Calculated properties

| Formula | Space group | System | Theory | Result | observed |
|---|---|---|---|---|---|
| SrPbGe2O6 | P4/mmm | - | MACE-MPA-0 (machine-learned potential) | bulk elastic modulus 163 GPa | - |
| InSb-I(110) | - | 11.7 Å thick layer | revPBE | ionization potential 4.43 eV | ionisation energy = 4.77 eV (single crystal, (110) face, photoelectric threshold) |
| monoclinic ZrSnN2Cl2 | C2/m | free-standing 2D crystal, 2-layer stack | HSE06@PBE | theoretical min. direct gap 2.816 eV | - |
| PbTiO3 | Pm | In substituting for Pb, 1 in 6 | DFT-LDA | largest local spin magnetic moment μ_spin 0.663 Bohr magnetons | - |